Task: estimate the HSEsol result for tetragonal WAg5Zn4 [P4/mmm].
Answer: D(E) averaged from about 0.2 eV below to about 0.2 eV above EF 0.292 states/eV per atom

Q: What does optB88-vdW give for orthorhombic WGe2 [Fddd] (keeping the TiGe2 lattice)?
A: The D(E) averaged from about 0.2 eV below to about 0.2 eV above EF is 0.430 states/eV per atom.